Computed values

formula; functional; spacing [Å]
Al3Sc (111)/PdCoO2 (01−12) interface; r2SCAN+rVV10; 0.42